Relaxed structures from a DFT study of Si2H6 adsorbed on Si-terminated tetragonal MoSi2(112) precovered with 3.6 (Cp) per nm²

They can include metastable forms and reference structures, such as a clean host or a free molecule. Learned potentials proposed many of the starting structures, and made any amorphous part.

A slab (C30H36Mo32Si82), relaxed in rev-vdW-DF2 with the first 64 atoms held:
180
Lattice="12.8556 0 0 -0.0108 12.8556 0 0 0 30" pbc="T T F"
Si 0.033 0.033 6
Si 6.461 0.033 6
Si 3.244 3.247 6
Si 9.672 3.247 6
Si 0.028 6.461 6
Si 6.456 6.461 6
Si 3.239 9.675 6
Si 9.667 9.675 6
Si 4.03 0.817 6.673
Si 10.458 0.817 6.673
Si 0.814 4.031 6.673
Si 7.242 4.031 6.673
Si 4.025 7.245 6.673
Si 10.453 7.245 6.673
Si 0.808 10.459 6.673
Si 7.236 10.459 6.673
Mo 1.63 1.631 7.321
Mo 8.058 1.631 7.321
Mo 4.841 4.845 7.321
Mo 11.269 4.845 7.321
Mo 1.624 8.059 7.321
Mo 8.052 8.059 7.321
Mo 4.836 11.273 7.321
Mo 11.263 11.273 7.321
Si 5.657 2.445 7.968
Si 12.085 2.445 7.968
Si 2.44 5.659 7.968
Si 8.868 5.659 7.968
Si 5.652 8.873 7.968
Si 12.079 8.873 7.968
Si 2.435 12.087 7.968
Si 8.863 12.087 7.968
Si 0.015 0.015 8.641
Si 6.443 0.015 8.641
Si 3.226 3.229 8.641
Si 9.654 3.229 8.641
Si 0.01 6.443 8.641
Si 6.438 6.443 8.641
Si 3.221 9.657 8.641
Si 9.649 9.657 8.641
Mo 4.042 0.829 9.289
Mo 10.47 0.829 9.289
Mo 0.826 4.043 9.289
Mo 7.253 4.043 9.289
Mo 4.037 7.257 9.289
Mo 10.465 7.257 9.289
Mo 0.82 10.471 9.289
Mo 7.248 10.471 9.289
Si 1.642 1.643 9.937
Si 8.069 1.643 9.937
Si 4.853 4.857 9.937
Si 11.281 4.857 9.937
Si 1.636 8.071 9.937
Si 8.064 8.071 9.937
Si 4.847 11.285 9.937
Si 11.275 11.285 9.937
Si 5.639 2.427 10.609
Si 12.066 2.427 10.609
Si 2.422 5.641 10.609
Si 8.85 5.641 10.609
Si 5.633 8.855 10.609
Si 12.061 8.855 10.609
Si 2.417 12.069 10.609
Si 8.845 12.069 10.609
Mo 0.014 0.023 11.241
Mo 3.227 3.227 11.245
Mo 0.01 6.451 11.241
Mo 3.22 9.655 11.243
Mo 6.439 0.015 11.262
Mo 9.662 3.228 11.269
Mo 6.436 6.442 11.262
Mo 9.656 9.654 11.266
Si 0.802 4.025 11.839
Si 0.8 10.45 11.837
Si 4.028 0.813 11.862
Si 10.452 0.817 11.864
Si 7.237 4.03 11.872
Si 4.025 7.238 11.859
Si 10.45 7.242 11.866
Si 7.231 10.457 11.869
Si 1.649 1.622 12.737
Si 1.641 8.049 12.737
Si 11.257 11.283 12.749
Si 8.057 1.633 12.765
Si 4.846 4.848 12.764
Si 11.267 4.86 12.76
Si 8.048 8.059 12.762
Si 4.841 11.273 12.757
Mo 5.631 2.419 13.136
Mo 2.403 5.617 13.133
Mo 8.842 5.64 13.145
Mo 5.624 8.848 13.131
Mo 2.397 12.043 13.134
Mo 8.833 12.065 13.139
Mo 12.054 2.409 13.172
Mo 12.048 8.838 13.172
Si 0.03 0.035 13.83
Si 3.281 3.226 13.834
Si 0.027 6.463 13.844
Si 3.266 9.659 13.826
Si 6.46 0.04 13.862
Si 9.667 3.246 13.871
Si 6.451 6.471 13.863
Si 9.651 9.674 13.864
Si 0.831 3.962 14.288
Si 0.789 10.421 14.288
Si 10.465 0.705 14.476
Si 3.998 0.75 14.459
Si 7.221 3.995 14.47
Si 3.956 7.23 14.452
Si 10.439 7.173 14.482
Si 7.194 10.437 14.468
H 2.489 1.151 16.242
H 2.403 7.382 16.233
C 10.664 0.598 16.433
C 3.525 0.779 16.36
C 7.074 4.018 16.417
H 11.258 4.887 16.389
C 10.714 7.096 16.449
C 3.49 7.222 16.352
C 6.991 10.417 16.407
H 10.817 11.19 16.366
H 5.977 4.079 16.518
H 5.89 10.409 16.473
H 3.5 4.955 16.6
C 11.577 5.905 16.608
H 7.393 8.192 16.626
H 3.063 11.412 16.597
C 11.294 12.131 16.629
H 7.382 1.782 16.674
H 9.626 0.699 16.779
H 9.685 7.031 16.826
C 11.656 1.565 16.94
C 11.55 8.22 16.906
C 7.647 9.2 16.949
H 11.506 2.643 16.964
C 7.697 2.784 16.957
C 3.856 5.918 16.967
H 7.549 6.168 16.959
C 12.813 6.317 17.044
H 4.094 9.304 17.041
H 11.213 9.252 16.952
C 3.599 12.282 16.975
H 7.338 12.574 17.024
H 4.535 2.689 17.067
C 7.793 5.117 17.096
C 12.549 12.321 17.14
C 4.384 1.623 17.22
H 0.822 5.674 17.213
C 12.791 7.75 17.235
C 4.17 8.229 17.196
C 7.62 11.531 17.151
C 12.777 0.885 17.328
H 0.422 11.542 17.369
H 0.776 8.35 17.585
H 0.837 1.324 17.719
C 8.688 3.138 17.825
C 8.743 4.586 17.916
C 8.563 9.576 17.887
H 1.893 3.528 18
C 4.691 6.153 18.018
C 8.541 11.023 18.017
C 4.443 12.34 18.043
C 4.94 0.846 18.192
C 4.888 7.585 18.16
H 9.341 2.46 18.373
H 9.444 5.141 18.541
H 9.21 8.912 18.459
H 5.155 5.398 18.652
H 4.729 11.506 18.684
H 9.175 11.595 18.694
H 5.522 8.056 18.91
H 5.643 1.179 18.955
Si 1.892 3.434 19.495
H 11.614 3.973 19.684
H 1.89 1.988 19.869
H 3.142 4.065 20.012
H 0.049 5.968 20.186
Si 12.84 4.487 20.367
H 12.727 4.19 21.827

A slab (C30H36Mo32Si82), relaxed in rev-vdW-DF2 with the first 64 atoms held:
180
Lattice="12.8556 0 0 -0.0108 12.8556 0 0 0 30" pbc="T T F"
Si 0.033 0.033 6
Si 6.461 0.033 6
Si 3.244 3.247 6
Si 9.672 3.247 6
Si 0.028 6.461 6
Si 6.456 6.461 6
Si 3.239 9.675 6
Si 9.667 9.675 6
Si 4.03 0.817 6.673
Si 10.458 0.817 6.673
Si 0.814 4.031 6.673
Si 7.242 4.031 6.673
Si 4.025 7.245 6.673
Si 10.453 7.245 6.673
Si 0.808 10.459 6.673
Si 7.236 10.459 6.673
Mo 1.63 1.631 7.321
Mo 8.058 1.631 7.321
Mo 4.841 4.845 7.321
Mo 11.269 4.845 7.321
Mo 1.624 8.059 7.321
Mo 8.052 8.059 7.321
Mo 4.836 11.273 7.321
Mo 11.263 11.273 7.321
Si 5.657 2.445 7.968
Si 12.085 2.445 7.968
Si 2.44 5.659 7.968
Si 8.868 5.659 7.968
Si 5.652 8.873 7.968
Si 12.079 8.873 7.968
Si 2.435 12.087 7.968
Si 8.863 12.087 7.968
Si 0.015 0.015 8.641
Si 6.443 0.015 8.641
Si 3.226 3.229 8.641
Si 9.654 3.229 8.641
Si 0.01 6.443 8.641
Si 6.438 6.443 8.641
Si 3.221 9.657 8.641
Si 9.649 9.657 8.641
Mo 4.042 0.829 9.289
Mo 10.47 0.829 9.289
Mo 0.826 4.043 9.289
Mo 7.253 4.043 9.289
Mo 4.037 7.257 9.289
Mo 10.465 7.257 9.289
Mo 0.82 10.471 9.289
Mo 7.248 10.471 9.289
Si 1.642 1.643 9.937
Si 8.069 1.643 9.937
Si 4.853 4.857 9.937
Si 11.281 4.857 9.937
Si 1.636 8.071 9.937
Si 8.064 8.071 9.937
Si 4.847 11.285 9.937
Si 11.275 11.285 9.937
Si 5.639 2.427 10.609
Si 12.066 2.427 10.609
Si 2.422 5.641 10.609
Si 8.85 5.641 10.609
Si 5.633 8.855 10.609
Si 12.061 8.855 10.609
Si 2.417 12.069 10.609
Si 8.845 12.069 10.609
Mo 0.015 0.024 11.243
Mo 3.227 3.226 11.247
Mo 0.01 6.451 11.241
Mo 3.221 9.655 11.244
Mo 6.44 0.015 11.262
Mo 9.661 3.228 11.268
Mo 6.436 6.442 11.261
Mo 9.656 9.655 11.268
Si 0.802 4.026 11.837
Si 0.798 10.453 11.836
Si 4.028 0.814 11.862
Si 10.456 0.814 11.863
Si 7.235 4.033 11.872
Si 4.024 7.239 11.859
Si 10.452 7.241 11.865
Si 7.23 10.459 11.87
Si 1.647 1.619 12.738
Si 8.053 1.631 12.747
Si 1.642 8.047 12.735
Si 4.846 4.847 12.767
Si 11.268 4.86 12.762
Si 8.049 8.059 12.752
Si 4.841 11.273 12.76
Si 11.26 11.287 12.759
Mo 5.634 2.418 13.136
Mo 2.404 5.618 13.133
Mo 8.841 5.641 13.144
Mo 5.627 8.848 13.132
Mo 2.397 12.044 13.133
Mo 8.833 12.067 13.142
Mo 12.052 2.409 13.172
Mo 12.048 8.836 13.171
Si 0.028 0.04 13.848
Si 3.284 3.218 13.837
Si 0.029 6.464 13.846
Si 3.271 9.653 13.828
Si 6.467 0.037 13.862
Si 9.66 3.248 13.863
Si 6.455 6.469 13.861
Si 9.657 9.673 13.865
Si 0.837 3.962 14.282
Si 0.808 10.407 14.28
Si 4.022 0.728 14.459
Si 10.422 0.756 14.471
Si 7.226 3.984 14.472
Si 3.979 7.209 14.452
Si 10.439 7.176 14.48
Si 7.222 10.404 14.467
H 2.433 7.423 16.23
H 2.521 1.097 16.26
C 3.561 0.733 16.364
C 10.675 0.703 16.439
C 7.064 4.043 16.413
H 11.317 4.929 16.412
C 10.722 7.124 16.446
C 3.51 7.205 16.351
C 7.036 10.445 16.407
H 11.222 11.356 16.441
H 5.97 4.167 16.499
H 5.939 10.546 16.483
H 3.402 4.937 16.571
C 11.612 5.956 16.62
H 3.135 11.354 16.567
C 11.536 12.38 16.629
H 7.234 1.802 16.747
H 7.23 8.203 16.705
H 9.644 0.644 16.807
C 11.506 1.847 16.847
H 9.697 7.042 16.828
H 11.159 2.877 16.855
H 7.655 6.178 16.899
C 11.533 8.272 16.886
H 11.17 9.296 16.914
H 7.595 12.58 16.93
C 7.603 2.792 17.004
C 3.797 5.877 16.956
C 7.588 9.192 16.979
C 3.655 12.228 16.959
C 12.774 12.813 17.036
H 4.554 2.644 17.094
C 7.829 5.12 17.08
C 12.839 6.399 17.051
H 4.222 9.243 17.069
C 7.781 11.521 17.095
C 12.757 1.396 17.167
C 4.414 1.574 17.233
H 0.86 5.777 17.233
C 12.785 7.835 17.221
C 4.232 8.164 17.216
H 0.787 12.183 17.231
H 0.75 2.015 17.454
H 0.758 8.458 17.56
C 8.585 3.116 17.894
C 8.725 4.561 17.941
C 8.56 9.514 17.88
C 4.625 6.055 18.025
C 8.681 10.96 17.951
C 4.501 12.281 18.026
C 4.981 0.79 18.193
H 2.175 3.609 18.231
C 4.895 7.472 18.186
H 9.179 2.417 18.482
H 9.158 8.813 18.461
H 9.442 5.095 18.566
H 9.386 11.494 18.588
H 5.037 5.269 18.659
H 4.798 11.442 18.655
H 5.683 1.12 18.958
H 5.54 7.901 18.952
H 11.73 4.045 19.639
Si 1.996 3.413 19.701
H 1.883 1.947 19.965
H 0.185 5.998 20.246
H 3.208 3.941 20.396
Si 0.057 4.521 20.421
H 12.671 4.231 21.867

A slab (C30H36Mo32Si82), relaxed in rev-vdW-DF2 with the first 64 atoms held:
180
Lattice="12.8556 0 0 -0.0108 12.8556 0 0 0 30" pbc="T T F"
Si 0.033 0.033 6
Si 6.461 0.033 6
Si 3.244 3.247 6
Si 9.672 3.247 6
Si 0.028 6.461 6
Si 6.456 6.461 6
Si 3.239 9.675 6
Si 9.667 9.675 6
Si 4.03 0.817 6.673
Si 10.458 0.817 6.673
Si 0.814 4.031 6.673
Si 7.242 4.031 6.673
Si 4.025 7.245 6.673
Si 10.453 7.245 6.673
Si 0.808 10.459 6.673
Si 7.236 10.459 6.673
Mo 1.63 1.631 7.321
Mo 8.058 1.631 7.321
Mo 4.841 4.845 7.321
Mo 11.269 4.845 7.321
Mo 1.624 8.059 7.321
Mo 8.052 8.059 7.321
Mo 4.836 11.273 7.321
Mo 11.263 11.273 7.321
Si 5.657 2.445 7.968
Si 12.085 2.445 7.968
Si 2.44 5.659 7.968
Si 8.868 5.659 7.968
Si 5.652 8.873 7.968
Si 12.079 8.873 7.968
Si 2.435 12.087 7.968
Si 8.863 12.087 7.968
Si 0.015 0.015 8.641
Si 6.443 0.015 8.641
Si 3.226 3.229 8.641
Si 9.654 3.229 8.641
Si 0.01 6.443 8.641
Si 6.438 6.443 8.641
Si 3.221 9.657 8.641
Si 9.649 9.657 8.641
Mo 4.042 0.829 9.289
Mo 10.47 0.829 9.289
Mo 0.826 4.043 9.289
Mo 7.253 4.043 9.289
Mo 4.037 7.257 9.289
Mo 10.465 7.257 9.289
Mo 0.82 10.471 9.289
Mo 7.248 10.471 9.289
Si 1.642 1.643 9.937
Si 8.069 1.643 9.937
Si 4.853 4.857 9.937
Si 11.281 4.857 9.937
Si 1.636 8.071 9.937
Si 8.064 8.071 9.937
Si 4.847 11.285 9.937
Si 11.275 11.285 9.937
Si 5.639 2.427 10.609
Si 12.066 2.427 10.609
Si 2.422 5.641 10.609
Si 8.85 5.641 10.609
Si 5.633 8.855 10.609
Si 12.061 8.855 10.609
Si 2.417 12.069 10.609
Si 8.845 12.069 10.609
Mo 0.015 0.024 11.242
Mo 3.226 3.227 11.246
Mo 0.01 6.451 11.242
Mo 3.221 9.654 11.245
Mo 6.44 0.015 11.262
Mo 9.662 3.228 11.269
Mo 6.436 6.442 11.262
Mo 9.656 9.656 11.267
Si 0.802 4.027 11.837
Si 0.798 10.453 11.835
Si 4.029 0.812 11.861
Si 10.457 0.814 11.864
Si 7.235 4.033 11.871
Si 4.023 7.24 11.861
Si 10.452 7.24 11.863
Si 7.23 10.461 11.87
Si 1.648 1.619 12.735
Si 8.054 1.631 12.749
Si 1.641 8.046 12.736
Si 8.047 8.059 12.746
Si 4.845 4.846 12.765
Si 11.267 4.861 12.763
Si 4.84 11.274 12.764
Si 11.261 11.287 12.758
Mo 5.633 2.418 13.135
Mo 2.403 5.617 13.134
Mo 8.839 5.641 13.144
Mo 5.628 8.847 13.134
Mo 2.398 12.044 13.132
Mo 8.834 12.069 13.143
Mo 12.054 2.409 13.172
Mo 12.046 8.837 13.17
Si 0.032 0.036 13.844
Si 3.281 3.22 13.834
Si 3.274 9.648 13.832
Si 6.463 0.039 13.861
Si 9.665 3.247 13.864
Si 0.025 6.468 13.852
Si 6.459 6.466 13.862
Si 9.653 9.677 13.862
Si 0.83 3.967 14.282
Si 0.817 10.4 14.278
Si 4.004 0.749 14.458
Si 10.437 0.749 14.476
Si 7.236 3.968 14.47
Si 4.003 7.181 14.456
Si 10.416 7.195 14.473
Si 7.218 10.413 14.469
H 2.469 1.046 16.239
H 2.485 7.459 16.258
C 3.526 0.74 16.358
C 10.696 0.695 16.439
C 7.068 4.032 16.41
H 11.352 4.968 16.413
C 10.703 7.147 16.444
C 3.549 7.176 16.365
C 7.04 10.461 16.408
H 11.197 11.337 16.413
H 5.976 4.168 16.494
H 5.943 10.565 16.486
H 3.318 4.915 16.564
C 11.626 6.005 16.6
H 3.219 11.341 16.556
C 11.528 12.351 16.627
H 7.202 1.791 16.748
H 7.238 8.22 16.722
H 9.664 0.653 16.809
H 9.682 7.043 16.829
C 11.545 1.815 16.88
H 11.222 2.853 16.901
H 7.692 6.158 16.889
C 11.493 8.319 16.852
H 11.101 9.332 16.885
H 7.596 12.6 16.92
C 7.591 2.774 17
C 3.77 5.828 16.952
C 0 6.487 16.982
C 7.591 9.213 16.993
C 3.687 12.242 16.953
H 4.401 2.704 17.102
C 7.852 5.098 17.071
H 0.9 5.89 17.131
C 12.769 7.92 17.143
H 4.381 9.163 17.096
C 7.781 11.543 17.094
C 12.765 12.749 17.069
C 12.777 1.33 17.226
C 4.319 1.628 17.239
C 4.337 8.083 17.228
H 0.76 12.097 17.271
H 0.736 8.571 17.442
H 0.772 1.923 17.56
C 8.584 3.084 17.882
C 8.747 4.526 17.926
C 8.555 9.542 17.899
C 4.628 5.947 18.005
C 8.673 10.988 17.963
C 4.516 12.341 18.03
C 4.915 0.874 18.205
C 4.981 7.345 18.175
H 1.807 3.814 18.422
H 9.17 2.377 18.469
H 9.477 5.051 18.544
H 9.149 8.845 18.49
H 5.008 5.132 18.623
H 9.372 11.527 18.602
H 4.852 11.519 18.662
H 5.66 7.729 18.936
H 5.588 1.242 18.98
H 12.52 4.247 19.46
H 1.887 7.295 19.469
Si 1.137 4.181 19.708
Si 1.946 6.231 20.512
H 1.402 3.091 20.695
H 3.358 6.083 20.976
H 1.113 6.658 21.677

A slab (C30H36Mo32Si82), relaxed in rev-vdW-DF2 with the first 64 atoms held:
180
Lattice="12.8556 0 0 -0.0108 12.8556 0 0 0 30" pbc="T T F"
Si 0.033 0.033 6
Si 6.461 0.033 6
Si 3.244 3.247 6
Si 9.672 3.247 6
Si 0.028 6.461 6
Si 6.456 6.461 6
Si 3.239 9.675 6
Si 9.667 9.675 6
Si 4.03 0.817 6.673
Si 10.458 0.817 6.673
Si 0.814 4.031 6.673
Si 7.242 4.031 6.673
Si 4.025 7.245 6.673
Si 10.453 7.245 6.673
Si 0.808 10.459 6.673
Si 7.236 10.459 6.673
Mo 1.63 1.631 7.321
Mo 8.058 1.631 7.321
Mo 4.841 4.845 7.321
Mo 11.269 4.845 7.321
Mo 1.624 8.059 7.321
Mo 8.052 8.059 7.321
Mo 4.836 11.273 7.321
Mo 11.263 11.273 7.321
Si 5.657 2.445 7.968
Si 12.085 2.445 7.968
Si 2.44 5.659 7.968
Si 8.868 5.659 7.968
Si 5.652 8.873 7.968
Si 12.079 8.873 7.968
Si 2.435 12.087 7.968
Si 8.863 12.087 7.968
Si 0.015 0.015 8.641
Si 6.443 0.015 8.641
Si 3.226 3.229 8.641
Si 9.654 3.229 8.641
Si 0.01 6.443 8.641
Si 6.438 6.443 8.641
Si 3.221 9.657 8.641
Si 9.649 9.657 8.641
Mo 4.042 0.829 9.289
Mo 10.47 0.829 9.289
Mo 0.826 4.043 9.289
Mo 7.253 4.043 9.289
Mo 4.037 7.257 9.289
Mo 10.465 7.257 9.289
Mo 0.82 10.471 9.289
Mo 7.248 10.471 9.289
Si 1.642 1.643 9.937
Si 8.069 1.643 9.937
Si 4.853 4.857 9.937
Si 11.281 4.857 9.937
Si 1.636 8.071 9.937
Si 8.064 8.071 9.937
Si 4.847 11.285 9.937
Si 11.275 11.285 9.937
Si 5.639 2.427 10.609
Si 12.066 2.427 10.609
Si 2.422 5.641 10.609
Si 8.85 5.641 10.609
Si 5.633 8.855 10.609
Si 12.061 8.855 10.609
Si 2.417 12.069 10.609
Si 8.845 12.069 10.609
Mo 0.015 0.023 11.242
Mo 3.226 3.226 11.244
Mo 0.009 6.451 11.242
Mo 3.221 9.654 11.246
Mo 6.441 0.014 11.261
Mo 9.661 3.227 11.268
Mo 6.435 6.442 11.262
Mo 9.656 9.655 11.269
Si 0.803 4.024 11.836
Si 0.797 10.453 11.838
Si 4.029 0.811 11.86
Si 10.456 0.813 11.865
Si 7.236 4.031 11.87
Si 4.023 7.24 11.861
Si 10.45 7.242 11.864
Si 7.23 10.46 11.871
Si 1.647 1.619 12.736
Si 1.643 8.047 12.737
Si 8.053 1.631 12.754
Si 4.846 4.846 12.761
Si 11.264 4.857 12.756
Si 8.049 8.059 12.753
Si 4.841 11.274 12.766
Si 11.261 11.287 12.761
Mo 5.632 2.419 13.132
Mo 2.402 5.616 13.132
Mo 8.839 5.639 13.142
Mo 5.627 8.846 13.134
Mo 2.398 12.044 13.133
Mo 8.835 12.068 13.144
Mo 12.053 2.409 13.172
Mo 12.048 8.836 13.172
Si 0.031 0.036 13.846
Si 3.277 3.224 13.83
Si 0.025 6.462 13.839
Si 3.275 9.649 13.834
Si 6.461 0.04 13.862
Si 9.659 3.247 13.865
Si 6.457 6.466 13.861
Si 9.658 9.674 13.867
Si 0.817 3.975 14.283
Si 0.822 10.396 14.285
Si 3.99 0.772 14.454
Si 10.434 0.756 14.48
Si 7.214 3.991 14.469
Si 3.996 7.178 14.457
Si 10.437 7.164 14.476
Si 7.222 10.408 14.468
H 2.445 0.968 16.24
H 2.462 7.488 16.235
C 10.705 0.688 16.446
C 3.525 0.756 16.355
C 7.028 4.014 16.409
H 11.109 4.869 16.418
C 10.682 7.1 16.439
C 3.517 7.174 16.357
C 7.05 10.447 16.409
H 11.248 11.339 16.395
H 5.929 4.079 16.485
H 5.954 10.544 16.492
H 3.199 4.924 16.558
C 11.479 5.869 16.634
H 3.416 11.343 16.562
C 11.562 12.358 16.612
H 7.294 1.776 16.689
H 7.262 8.206 16.713
H 9.676 0.624 16.822
H 9.646 7.096 16.803
C 11.538 1.819 16.893
H 11.195 2.849 16.931
C 11.571 8.189 16.881
H 11.288 9.239 16.896
C 3.813 12.281 16.949
H 7.6 12.586 16.921
C 7.617 2.774 16.975
C 3.676 5.82 16.954
H 7.517 6.161 16.956
C 7.616 9.199 16.981
C 12.798 12.777 17.04
H 4.227 2.793 17.084
C 7.736 5.107 17.111
C 12.727 6.221 17.081
H 4.405 9.132 17.102
C 7.797 11.529 17.085
C 12.783 1.355 17.221
C 4.245 1.713 17.222
C 12.782 7.658 17.232
C 4.317 8.056 17.237
H 0.811 12.14 17.209
H 0.697 5.539 17.288
H 0.768 1.961 17.561
H 0.798 8.22 17.566
C 8.572 3.119 17.886
C 8.598 9.53 17.867
C 8.71 10.976 17.933
C 8.644 4.567 17.971
C 4.507 5.913 18.03
C 4.646 12.456 18.014
C 4.919 1.019 18.183
C 4.908 7.298 18.204
H 1.84 10.154 18.28
H 9.21 8.836 18.443
H 9.188 2.432 18.466
H 9.327 5.118 18.618
H 9.42 11.516 18.56
H 5.067 11.669 18.64
H 4.836 5.088 18.663
H 5.567 1.447 18.948
H 5.583 7.661 18.978
H 11.351 10.165 19.675
Si 1.659 10.521 19.719
H 1.676 12.01 19.83
H 12.47 8.183 20.518
Si 12.479 9.675 20.524
H 2.811 9.963 20.488
H 12.254 10.15 21.923

A slab (C30H36Mo32Si82), relaxed in rev-vdW-DF2 with the first 64 atoms held:
180
Lattice="12.8556 0 0 -0.0108 12.8556 0 0 0 30" pbc="T T F"
Si 0.033 0.033 6
Si 6.461 0.033 6
Si 3.244 3.247 6
Si 9.672 3.247 6
Si 0.028 6.461 6
Si 6.456 6.461 6
Si 3.239 9.675 6
Si 9.667 9.675 6
Si 4.03 0.817 6.672
Si 10.458 0.817 6.672
Si 0.814 4.031 6.672
Si 7.242 4.031 6.672
Si 4.025 7.245 6.672
Si 10.453 7.245 6.672
Si 0.808 10.459 6.672
Si 7.236 10.459 6.672
Mo 1.63 1.631 7.32
Mo 8.058 1.631 7.32
Mo 4.841 4.845 7.32
Mo 11.269 4.845 7.32
Mo 1.624 8.059 7.32
Mo 8.052 8.059 7.32
Mo 4.836 11.273 7.32
Mo 11.263 11.273 7.32
Si 5.657 2.445 7.968
Si 12.085 2.445 7.968
Si 2.44 5.659 7.968
Si 8.868 5.659 7.968
Si 5.652 8.873 7.968
Si 12.079 8.873 7.968
Si 2.435 12.087 7.968
Si 8.863 12.087 7.968
Si 0.015 0.015 8.641
Si 6.443 0.015 8.641
Si 3.226 3.229 8.641
Si 9.654 3.229 8.641
Si 0.01 6.443 8.641
Si 6.438 6.443 8.641
Si 3.221 9.657 8.641
Si 9.649 9.657 8.641
Mo 4.042 0.829 9.289
Mo 10.47 0.829 9.289
Mo 0.826 4.043 9.289
Mo 7.253 4.043 9.289
Mo 4.037 7.257 9.289
Mo 10.465 7.257 9.289
Mo 0.82 10.471 9.289
Mo 7.248 10.471 9.289
Si 1.642 1.643 9.937
Si 8.069 1.643 9.937
Si 4.853 4.857 9.937
Si 11.281 4.857 9.937
Si 1.636 8.071 9.937
Si 8.064 8.071 9.937
Si 4.848 11.285 9.937
Si 11.275 11.285 9.937
Si 5.639 2.427 10.609
Si 12.066 2.427 10.609
Si 2.422 5.641 10.609
Si 8.85 5.641 10.609
Si 5.633 8.855 10.609
Si 12.061 8.855 10.609
Si 2.417 12.068 10.609
Si 8.844 12.068 10.609
Mo 0.014 0.023 11.241
Mo 3.227 3.227 11.245
Mo 0.01 6.451 11.241
Mo 3.22 9.656 11.242
Mo 6.439 0.015 11.263
Mo 9.662 3.228 11.269
Mo 6.436 6.442 11.262
Mo 9.655 9.654 11.266
Si 0.803 4.025 11.84
Si 0.8 10.45 11.837
Si 4.028 0.813 11.862
Si 10.451 0.817 11.864
Si 7.237 4.03 11.872
Si 4.025 7.237 11.859
Si 10.449 7.242 11.866
Si 7.231 10.456 11.869
Si 1.649 1.624 12.736
Si 1.641 8.049 12.737
Si 11.257 11.283 12.749
Si 8.057 1.633 12.767
Si 4.847 4.849 12.765
Si 11.267 4.86 12.761
Si 8.048 8.059 12.764
Si 4.841 11.273 12.757
Mo 5.631 2.419 13.136
Mo 2.403 5.617 13.134
Mo 8.842 5.64 13.145
Mo 5.623 8.848 13.13
Mo 2.396 12.044 13.135
Mo 8.832 12.064 13.139
Mo 12.054 2.41 13.172
Mo 12.048 8.838 13.172
Si 0.029 0.037 13.828
Si 3.281 3.229 13.834
Si 0.026 6.463 13.844
Si 3.263 9.663 13.824
Si 6.458 0.042 13.862
Si 9.668 3.246 13.871
Si 6.449 6.472 13.864
Si 9.649 9.674 13.863
Si 0.828 3.965 14.289
Si 0.781 10.429 14.289
Si 10.466 0.701 14.476
Si 3.99 0.759 14.459
Si 7.219 3.998 14.47
Si 3.942 7.245 14.452
Si 10.438 7.175 14.482
Si 7.185 10.443 14.468
H 2.491 1.191 16.244
H 2.386 7.345 16.233
C 10.658 0.581 16.432
C 3.519 0.793 16.361
C 7.079 4.015 16.419
H 11.258 4.887 16.387
C 10.715 7.097 16.448
C 3.48 7.237 16.353
C 6.979 10.405 16.405
H 10.757 11.171 16.357
H 5.983 4.077 16.526
H 5.877 10.37 16.47
H 3.595 4.978 16.631
C 11.578 5.905 16.606
H 7.428 8.188 16.608
H 3.002 11.439 16.591
C 11.255 12.099 16.627
H 7.388 1.777 16.668
H 9.621 0.704 16.774
H 9.687 7.032 16.828
C 11.67 1.523 16.948
C 11.552 8.22 16.906
C 7.658 9.198 16.94
H 11.545 2.604 16.974
C 7.704 2.779 16.953
C 3.909 5.962 16.982
H 7.558 6.163 16.966
C 12.814 6.316 17.04
H 11.218 9.252 16.952
H 3.985 9.355 17.011
C 3.56 12.294 16.973
H 7.278 12.565 17.04
H 4.572 2.677 17.075
C 7.803 5.112 17.098
C 12.511 12.257 17.146
C 4.397 1.614 17.224
H 0.823 5.672 17.208
C 12.794 7.749 17.233
C 4.114 8.287 17.18
C 7.58 11.527 17.161
C 12.772 0.815 17.341
H 0.363 11.461 17.378
H 0.78 8.348 17.582
H 0.839 1.23 17.739
C 8.7 3.13 17.817
H 1.872 3.533 17.933
C 8.757 4.577 17.912
C 8.563 9.587 17.885
C 4.738 6.249 18.026
C 8.509 11.032 18.026
C 4.405 12.327 18.04
C 4.865 7.69 18.149
C 4.934 0.822 18.193
H 9.355 2.45 18.36
H 9.46 5.13 18.535
H 9.222 8.932 18.453
H 5.24 5.525 18.667
H 4.67 11.485 18.679
H 9.129 11.612 18.709
H 5.48 8.201 18.89
H 5.644 1.136 18.958
Si 1.885 3.433 19.427
H 11.591 3.867 19.608
H 1.946 1.987 19.796
H 3.11 4.114 19.939
H 12.811 5.887 20.181
Si 12.795 4.4 20.317
H 12.681 4.053 21.765
